First-principles data

With r²SCAN, we obtain for orthorhombic PbHgS$_2$ (Pmc2$_1$) a density of 6.552 g/cm3, an average distance from each atom to its closest neighbor of 2.594 Å, a cell length a of 4.169 Å, a b lattice parameter of 8.965 Å, a c lattice constant of 6.400 Å and a ⟨d$_{NN}$⟩ (Pb site, 4-fold coordination) of 2.909 Å. With GGA-PBEsol, we obtain for triclinic Cu$_4$Zn$_2$Si$_2$Se$_5$S$_3$ (P1) (remark: doubtful) a relative permittivity ε$_r$ (electronic contribution, averaged over directions) of 8.774 and a polarization-averaged long-wavelength refractive index of 2.962. With r2SCAN+D3(BJ)+SOC, we obtain for Sc2Ir (I4/mmm) a mean atomic volume of 19.7 A^3/atom. With AM05, we obtain for Ni2In-type calcium difluoride a theoretical band gap of 6.08 eV. Experimentally, CaF2 (Fm-3m) has a band gap of 12.2 eV. Calculations on trigonal CsLiZrF$_6$ (P312) with r2SCAN+D3(BJ)-ATM (remark: without LO-TO splitting) yield a maximum zone-center phonon frequency (no LO-TO splitting) of 578 cm^-1. Calculations on rhombohedral WV$_2$S$_6$ (R$\bar{3}$) with r2SCAN+rVV10 (remark: without LO-TO splitting) yield a maximum zone-center phonon frequency (no LO-TO splitting) of 442 cm^-1. With revTPSS, we obtain for MoRuIrO6 (P3m1) (+1% biaxial strain in the (0001) plane) a magnetic moment of 0.21 μB/atom. Calculations on orthorhombic Ba$_3$SSe$_2$ (Immm) with PET-OMAD-S (machine-learned potential) yield a bulk elastic modulus of 40 GPa. Calculations on RuWCN (Amm2) with GGA-PBEsol yield a mean atomic volume of 10.1 A^3/atom. With r2SCAN0, we obtain for rhombohedral Al$_5$P$_3$AsSb (R3m) a theoretical minimum direct band gap of 2.418 eV. With LDA, we obtain for Ni2GaAl (P63/mmc) a DOS within ~0.2 eV of E$_F$ of 0.449 states/eV per atom. With r²SCAN, we obtain for orthorhombic Y$_4$AgAl$_3$ (Pmmm) (with the lattice vectors of Sc$_4$AgAl$_3$) a DOS within ~0.2 eV of E$_F$ of 0.522 states/eV per atom.